Simulation summary

At the r²SCAN ΔSCF on r²SCAN+rVV10 geometries level, a Cl atom (in Cl2HHfO; bonded to Hf; one of 2 alike) of the adsorbed product of the step O-HfCl3* + H2O → O-HfCl2(OH)* + HCl (earlier: HfCl4 binds at O-H and loses Cl as HCl) on HfO₂(001) (monoclinic, hydroxylated, bridging OH at 7.6 nm⁻²) (surface coverage 0.95 nm⁻²) (remark: not checked against measurements; the product may have lower forms) shows a Cl 2p3/2 binding energy shift relative to Cl bonded to Hf in gas-phase HfCl₄ of -2.73 eV, an initial-state contribution to the Cl 2p3/2 core-level shift relative to Cl bonded to Hf in gas-phase HfCl₄ of -1.67 eV and a final-state effect on the Cl 2p3/2 core-electron binding energy shift from Cl bonded to Hf in gaseous HfCl₄ of -1.06 eV.

According to HSE06 ΔSCF on r²SCAN+rVV10 geometries, an O atom (in C6H18N3O3Zr; bonded to 2 O; accepting an H bond from O) of the adsorbed product of the step O-Zr(NMe2)3* + O3 → O-Zr(NMe2)2(NMeCH2-OOOH)* (earlier: Zr(NMe2)4 binds at O-H and loses NMe2 as HNMe2) on (101) surface of α-cristobalite SiO₂ with a single-silanol density of 4.9 nm⁻² (surface coverage 0.61 nm⁻²) (remark: not checked against measurements; the product may have lower forms; less sure, as electrons probably drifted into a level that the hole pulls down) has a ΔBE O 1s (ref. O bonded to 2 O in gas-phase O₃) of -6.69 eV.